Calculated properties

| Formula | Symmetry | Case | Method | Remark | Result |
|---|---|---|---|---|---|
| Si₀.₅Ge₀.₅(100)-(2×1):Cl (one Cl per dimer atom) | - | etch step (*Si)GeCl3 + *Si-Cl → *Si-*Si + GeCl4(g), where the two that stay were already bonded before the step (GeCl4 leaving, with a neighbour's Cl; once the site has reacted with 2 HCl), at the germanium atom originally bound to chlorine at 2.15, 2.16 and 2.16 Å and to silicon at 2.45 Å, with the 2.45 Å bond being cleaved, 1.22 nm² slab model | HSE06-D3(BJ)//r2SCAN+rVV10 with a ωB97M-V cluster correction | r2SCAN+rVV10 missed its lab check on desorption; includes the strain of a crowded layer; may include the relief of strain in an etched pit; one random arrangement of the alloy | reaction energy (products separated) 1.86 eV; desorption energy of the gas-phase product 0.49 eV |
| Si(100)-(2×1), with one H on each dimer atom | - | etch step (*Si)2(*SiH)SiH + F2(g) → (*Si)2SiHF + *SiHF (F2 breaking the Si-Si dimer bond; doped with As; As in place of a subsurface Si, two bonds from the site), 1.18 nm² cell | r2SCAN+rVV10 | a state is metallic, and so sensitive to the k-mesh; for very heavy doping, and the dopant's effect is uncertain by about 0.1 eV; its k-points omit Γ, so the gap may be too wide | calculated E_g (thin slab with surface states, after the step, any gaseous product desorbed) 0.00 eV |
| zircon-type HfSiO₄ | - | vanadium substituting for Hf, charge -1, spin 1, about Cs symmetry, nucleus: O with 1 Si at 1.59 Å and 1 Hf at 2.00 Å, 2.7 Å from the atom with the most spin | DFT-HSE06 | - | site-projected net spin of p character (PAW sphere) 0.013 electrons |
| amorphous Ga-Zn mixed oxide with a molar Ga-to-Zn ratio of 2:1 | - | O atom (bonded to 2 Ga and 1 Zn; 3.65 Å from the defect) at an O vacancy holding one H (charge +1; as H on metal; the missing O was bonded to 2 Ga and 1 Zn; nearest metals Ga at 1.9 Å, Zn at 2.0 Å, Ga at 2.5 Å, Ga at 2.5 Å and Zn at 3.5 Å) | LAK on r2SCAN geometries | such values missed their lab check; a learned potential made the glass; includes a lasting rearrangement of the glass | ¹⁷O QCC (C_Q) 4.99 MHz |
| AlAs | - | Ni substituting for Al (Ni_Al), neutral defect with 3 unpaired electrons, concentration 1 × 10²⁰ cm⁻³ | r2SCAN + T-matrix and Boltzmann transport | this method missed its lab check; leaves out scattering by the defect's spin or reorientation | phonon thermal conductivity at 200 K 82.5 W m⁻¹ K⁻¹; phonon thermal conductivity at 400 K 44.5 W m⁻¹ K⁻¹; phonon thermal conductivity at 600 K 30.1 W m⁻¹ K⁻¹ |
| HfO₂ | Pca2₁ | C–La defect pair (C_O–La_Hf), charge -1, at a 4-fold site of O, C1 symmetry, atom: the defect's C, with 1 O, 3 Hf and 1 La as neighbours | DFT-r2SCAN | - | maximum eigenvalue of the atom's 3×3 on-site Hessian block (all other atoms frozen) 31.6 eV/Å²; intermediate principal value of the onsite force-constant tensor Φ_ii (all other atoms clamped) 15.0 eV/Å²; on-site IFC (softest axis, other atoms fixed) 12.2 eV/Å² |
| α-cristobalite SiO₂(101) with 4.9 OCH₃ per nm² | - | etch step (*O)3Si(OCH3) + HF(g) + HF(g) → (*O)3SiF + CH3OH(g) + HF(g) (HF replacing OCH3, with a second HF as the proton's relay), lateral cell size: 1.63 nm² | HSE06-D3(BJ)//r2SCAN+rVV10 with a ωB97M-V cluster correction | not checked against measurements | combined adsorption energy E_ads of both molecules in the pre-reaction complex (negative if favourable) -0.89 eV; reaction energy from separated reactants to separated products -0.25 eV; E(adsorbed products) − E(separated reactants) -1.29 eV; E_des (both gaseous products together) 1.04 eV |
| gas-phase formation of SiCl(CH₂CH₃)₃ and Zn(C₂H₅)Cl from SiCl₂(CH₂CH₃)₂ and Zn(C₂H₅)₂ via ligand exchange | - | - | transition-state theory with Eckart tunneling on ωB97M-V//ωB97X-D3(BJ) | not checked against measurements | decadic logarithm of the fraction of reactive collisions in the infinite-pressure limit at 100 °C -22.6; decadic logarithm of the fraction of reactive collisions in the infinite-pressure limit at 200 °C -19.3; decadic logarithm of the fraction of reactive collisions in the infinite-pressure limit at 300 °C -17.1; decadic logarithm of the fraction of reactive collisions in the infinite-pressure limit at 400 °C -15.5 |
| wet-etch step in which aqueous F⁻ breaks the Si-Ge bond of the SiGe cluster model Si(OH)₂F-GeH₃ | - | 3 additional explicit H₂O, etchant at 1 mol L⁻¹, associative reaction path | LC-ωPBE-D3(BJ)/SMD//B3LYP-D4 | this method missed its lab check | G(reactant complex) − G(separated reactants) at 25 °C 15.8 kJ mol⁻¹; free energy of the Si–F bond-forming transition state TS1 relative to the isolated reactants at 25 °C 32.7 kJ mol⁻¹; free energy of intermediate 1 (adduct) at 25 °C with respect to the separated reactants 12.2 kJ mol⁻¹; ΔG‡(TS2) with respect to the separated reactants for Si–Ge bond scission at 25 °C 59.8 kJ mol⁻¹; Gibbs free energy change at 25 °C from the separated reactants to the second intermediate, with the bond broken and a new group bonded to the central atom 32.2 kJ mol⁻¹; Gibbs free energy change at 25 °C from the isolated reactants to the third transition state (transfer of hydrogen) 31.0 kJ mol⁻¹ |
| Mg_2 on Ru(0001)-(2×2)-O (0.25 ML, hcp sites) | - | - | r2SCAN+rVV10 | the slab's magnetism may be an artefact; this method missed its lab check; reactions weren't searched for, so a lower one may exist | energy of the surface-bond-breaking configuration relative to the lowest-energy intact configuration -0.54 eV |
| Si–N bond cleavage in Si(CH₃)(NH₂)₂-NHSiH₃ (a cluster model of SiCN) by H₂F₃⁻ in aqueous solution | - | 3 additional explicit H₂O, etchant at 1 mol L⁻¹, associative reaction path | ωB97M-V/SMD//B3LYP-D4 | this method missed its lab check | electronic energy of adduct INT3 minus the sum of the electronic energies of the isolated reactants -154.3 kJ mol⁻¹; ΔE_elec(separated reactants → TS4, H transfer) -121.2 kJ mol⁻¹; ΔE(INT4, adduct) vs. separated reactants -123.6 kJ mol⁻¹; electronic energy of TS5 relative to separated reactants, H transfer -110.0 kJ mol⁻¹; electronic energy ΔE of intermediate 5 (adduct) with respect to the free reactants -125.6 kJ mol⁻¹; TS6 electronic energy relative to the reactant asymptote, Si-N bond cleavage -114.1 kJ mol⁻¹ |
| single O vacancy in the near-interface region of an amorphous Al₂O₃/(2̄01)-oriented β-Ga₂O₃ structure | - | 3.3 Å from interface 1 on the β-Ga₂O₃ side, 3-fold Ga-coordinated site | TASK | one site in one model; shallow levels aren't counted | favoured charge state q at E_F = E_VBM of β-Ga₂O₃ 2 e; thermodynamically stable charge state with Fermi level at the conduction band edge of β-Ga₂O₃ 0.00 e |
| amorphous Al₂O₃ surface at a coverage of 7.2 F atoms per nm² | - | surface Al atom (bonded to F and 4 O, and to F of the adsorbate; 1.9 Å below the adsorbate-free surface's top heavy atom) beside intact adsorbed hexafluorobutadiene, adsorbed at an areal density of 0.90/nm² | r2SCAN ΔSCF on r2SCAN+rVV10 geometries | its lab check passed, but had no case like this; one small patch, and a learned potential made the glass; the surface is metastable, as it has a lower form; its calibration, in a metal, may not carry over | Al 2p3/2 core-level binding energy (CLBE, from the surface's pre-adsorption vacuum level, aligned to one measured peak) 82.06 eV |
| the reaction Rh(EtCp)(chd)* → Rh(EtCp)* + chd* on Rh(211) precovered with 7.9 NH per nm² | - | 1.78 nm² cell, chd: 1,3-cyclohexadiene | rev-vdW-DF2 | - | Rh-C bond length in the transition state (breaking bond) 2.59 angstrom; transition-state imaginary-mode wavenumber with immobile slab atoms, sign dropped 180 1/cm; Bader charge on the adsorbate in the transition state (net) -0.39 e; zero-point energy contribution to the forward activation barrier -0.18 eV |
| polar orthorhombic (Pca21) Hf0.5Zr0.5O2 with S on 1.56% of the anion sites | - | stress-free, one quasi-random Hf16Zr16O63S cell | DFT (LDA) | not checked against measurements | bulk modulus (Voigt–Reuss–Hill average) 226 GPa; shear modulus (Voigt–Reuss–Hill average) 111 GPa |
| reaction between adsorbed Al(N(CH₃)₂)2 and adsorbed NiCl₂ yielding Al(N(CH₃)₂)2Cl and NiCl adsorbates on aluminum-terminated NiAl(100) | - | - | harmonic transition-state theory on r2SCAN+rVV10//rev-vdW-DF2 | the same calculation in rev-vdW-DF2 missed its lab check on barriers; the saddle is only one stage's, and another may be higher; DFT didn't follow the whole path | log10 of the forward reaction rate per site in s⁻¹ at unit coverages and 200 °C 6.6; log10 of the forward reaction rate per site in s⁻¹ at unit coverages and 300 °C 7.9; log10 of the forward reaction rate per site in s⁻¹ at unit coverages and 400 °C 8.8; common logarithm of the rate constant of the back reaction in s⁻¹ per site, at 300 °C and unit coverages 6.1 |
| rutile SnO₂ | - | In–Sb defect pair (In_Sn–Sb_Sn), charge +1, spin 1/2, about Cs symmetry, nucleus: Sn with 6 O at 2.01 to 2.17 Å, 2.17 Å from the atom with the most spin | DD-PBE0 on HSE06 geometries | the isotropic part lacks core polarization | a_iso(¹¹⁹Sn) 102 MHz; ¹¹⁹Sn dipolar hyperfine coupling T (A∥ = a_iso + 2T) 5.46 MHz |
| Os₂Al₃ | I4/mmm | N–vacancy defect pair (Nᵢ–V_Al), empty 2a site of the Al sublattice | DFT-PBEsol | not checked against measurements; a lower pair with a displaced host atom isn't counted; only metastable, as the same atoms are lower as a pair | formation energy relative to the most stable N site in the extreme Os-rich limit, where a native defect has zero formation energy 2.54 eV; formation energy relative to the most stable N site in the extreme Al-rich limit, where a native defect has zero formation energy 3.65 eV; formation energy above that of the most favorable N site, for chemical potentials at the middle of their allowed range 3.09 eV |
| c-BN | - | Mg substituting for B (Mg_B), charge 0, spin 1/2, about C3v symmetry, nucleus: B with 4 N at 1.55 to 1.57 Å, 2.74 Å from the atom with the most spin, mean of 3 alike | DFT-HSE06 | - | e²qQ/h for ¹¹B -0.16 MHz; N↑ − N↓ in the atom's Voronoi cell -0.003 electrons; s-orbital spin population in the atom's PAW sphere -0.001 electrons; site-projected net spin of p character (PAW sphere) -0.003 electrons |
| GaN(101̄0) (clean surface) | - | C atom (in CH3; bonded to 3 H, and to Ga of the surface) of reacted AlMe2(OiPr) (split into C4H10AlO (on Ga and N) and CH3 (on Ga)), adsorbed at an areal density of 1.01/nm² | r2SCAN+rVV10 | other products may be lower | C-H bond distance 1.09 angstrom; C–Ga bond length to the surface 1.97 angstrom; height relative to the topmost heavy atom of the surface before adsorption 2.0 angstrom |
| interstitial Si near the interface of HfO2/SiO2 on Si(001) | - | 2.2 Å into the amorphous SiO2 from interface 2, the first interface of SiO2 with HfO2, bonded to 4 O at charge +2, bonded to 2 O at charge 0 | DFT-HSE06 | one site in one model; a metastable level; includes a wider rearrangement of the stack; the defect moves or rebonds away from this site; its depth differs with its charge; this method missed its lab check | E_t − E_v (+1/0), Si 0.28 eV; trap level depth E_c − E_t for the +1/0 transition, relative to E_c of silicon 0.85 eV; (+1/0) charge transition level above the VBM of amorphous SiO₂ 3.94 eV; conduction band minimum of amorphous SiO₂ minus the (+1/0) charge transition level 3.53 eV; (+1/0) charge transition level above the VBM of amorphous HfO₂ 3.48 eV; conduction band minimum of amorphous HfO₂ minus the (+1/0) charge transition level 2.08 eV |
| gas-phase protolysis NiCp2 + HBr → NiCpBr + CpH | - | - | ωB97M-V//ωB97X-D3(BJ) | this method missed its lab check on transition metals' reaction enthalpies | enthalpy of reaction at 298 K -6.7 kJ mol⁻¹; Gibbs free energy change for the reaction at 100 °C and 1 bar -20.7 kJ mol⁻¹; Gibbs free energy change for the reaction at 200 °C and 1 bar -24.0 kJ mol⁻¹; Gibbs free energy change for the reaction at 300 °C and 1 bar -27.0 kJ mol⁻¹; Gibbs free energy change for the reaction at 400 °C and 1 bar -29.8 kJ mol⁻¹ |
| inward diffusion of N at the Si-terminated hexagonal MoSi₂(101̄1) surface | - | 5.6 N/nm² adlayer (4/cell), weakest-bound atom, subsurface ≤ 2.15 Å deep → 2.15–4.3 Å deep, most stable site of each range, rest on the surface | rev-vdW-DF2 | not checked against measurements; the layer reconstructs the surface, and other reconstructions may be lower; metastable, as a structure with another adatom moved lies lower; a lower route may have been missed | overall classical barrier height (ZPE excluded) 2.17 eV; ΔZPE‡ -0.03 eV; ν_0(300 °C) 7.6e+12 s⁻¹ |
| freestanding (1̄11)-oriented monoclinic ZrO₂ (P21/c) thin film with a thickness of 6 cation layers | - | 2 H₂O per side, doping 2 Y_Zr and 1 V_O per 44 Å² cell, dopants in the cation layer under the surface one | one-shot HSE06 on r2SCAN+rVV10 orbitals and geometries | the same calculation in r2SCAN+rVV10 missed its lab check | Y segregation energy relative to the slab centre (negative if favourable) -0.215 eV per Y |
| breaking of the Si-N bond by OH⁻(aq) in SiN_x modeled as the cluster SiF₃-NHSi(NH₂)₃ | - | 3 additional explicit H₂O, etchant at 1 mol L⁻¹, associative reaction path | LC-ωPBE-D3(BJ)/SMD//B3LYP-D4 | this method missed its lab check; ωB97M-V's Si-N barriers are far below those from measured etch rates | largest free energy barrier at 25 °C measured from the reactants or any preceding minimum 57.7 kJ mol⁻¹; log10 of the per-bond transition state theory rate in s⁻¹ at 25 °C in 1 M etchant 2.7 |
| gaseous In(allyl) | - | name: (allyl)indium | binary-encounter-Bethe (BEB) theory on Hartree-Fock orbitals with an ωB97M-V threshold | this method missed its lab check; a structure keeps a stray imaginary mode | peak value of the total electron ionisation cross-section Q_ion 12.4 Å² |
| a-InGaZnO (In:Ga:Zn = 1:3:2) | - | O atom (bonded to 1 In and 3 Zn; to 1 In and 2 Zn without the defect; 2.70 Å from the defect) at interstitial H (charge -1; as a hydroxyl; nearest metals Ga at 2.3 Å, Zn at 2.4 Å, Zn at 2.7 Å, In at 2.8 Å and Ga at 2.8 Å) | DFT-r2SCAN | such values missed their lab check; a learned potential made the glass; metals trap two of the electrons, and in HSE06 such forms are almost never as stable as charge +1; includes a lasting rearrangement of the glass | ¹⁷O QCC (C_Q) -1.83 MHz; EFG tensor asymmetry 0.73 |
| monoclinic ZrO₂ | - | Cl–Ga defect pair (Cl_O–Ga_Zr), charge -1, spin 1/2, on the O site with 3 Zr at a mean 2.09 Å, about C1 symmetry, nucleus: Zr with 7 O at 2.05 to 2.30 Å, 5.64 Å from the atom with the most spin | DFT-HSE06 | hardly checked against measurements for such a metal; this charge is never the stable one; much of the isotropic part may be the PAW potential's error; the isotropic part is numerically unsure by about 3 MHz; the orbital term is left out, and may be large; the isotropic part lacks core polarization | ⁹¹Zr principal hyperfine coupling constant of smallest magnitude -5.57 MHz; ⁹¹Zr principal hyperfine coupling constant of intermediate magnitude -6.54 MHz; largest-magnitude principal value of the ⁹¹Zr hyperfine tensor -6.95 MHz |
| TiN(100) surface, no adsorbates or surface termination groups | - | reaction W(NtBu)2(NMe2)2 → W(NtBu)2(NMe2)* + NMe2* (dissociative adsorption), 1.16 nm² simulation cell | transition-state theory on rev-vdW-DF2//r2SCAN+rVV10 | r2SCAN+rVV10 missed its lab check on barriers; a lower path may exist; crowded by its periodic images | log₁₀ of the first-order rate constant for reaction from the adsorbed state, in s⁻¹, at 100 °C 0.7; log₁₀ of the first-order rate constant for reaction from the adsorbed state, in s⁻¹, at 200 °C 3.5; log₁₀ of the first-order rate constant for reaction from the adsorbed state, in s⁻¹, at 300 °C 5.3; log₁₀ of the first-order rate constant for reaction from the adsorbed state, in s⁻¹, at 400 °C 6.6 |
| hexagonal La₂O₃ | P3̄m1 | vanadium substituting for La, charge 0, spin 1, about C3v symmetry, nucleus: La with 7 O at 2.34 to 2.73 Å, 3.39 Å from the atom with the most spin, mean of 3 alike | DD-PBE0 on HSE06 geometries | hardly checked against measurements for such a metal; the isotropic part lacks core polarization | isotropic hyperfine constant a_iso of ¹³⁹La 12.5 MHz; axial component T of the ¹³⁹La A-tensor (A∥ = a_iso + 2T) 0.45 MHz |
| ordered Mg₀.₁₂₅Zn₀.₈₇₅Se | F4̄3m | P in an interstitial position (Pᵢ), ordered alloy | DFT-r2SCAN | the spin is unsure; a lower state may be missing | no. of unpaired e⁻ (charge +1) 0.0; no. of unpaired e⁻ (charge 0) 1; no. of unpaired e⁻ (charge -1) 0.0; μ_P in the PAW sphere at defect charge state q = 0 0.20 Bohr magnetons |
| amorphous In-Zn mixed oxide with a molar In-to-Zn ratio of 1:2 | - | Zn atom (bonded to 4 O; 3.41 Å from the defect) at interstitial H (charge -1; as H on metal; nearest metals Zn at 1.9 Å, In at 1.9 Å, Zn at 1.9 Å, Zn at 3.2 Å and Zn at 3.2 Å) | LAK on r2SCAN geometries | such values missed their lab check; a learned potential made the glass; usually not the lowest form at this charge; includes a lasting rearrangement of the glass; the sign means little, as η is near 1 | nuclear quadrupole coupling constant C_Q of ⁶⁷Zn 16.2 MHz |